First-principles data

compound & space group & functional & magnetic moment per atom [Bohr magnetons per atom] \\
\hline
Ba$_3$LaCr$_2$O$_8$ & Amm2 & PBE+U & 0.07 \\